AlBiLa2O6 (space group I4/m)
functional: HSE
formation energy: -2.7 eV per atom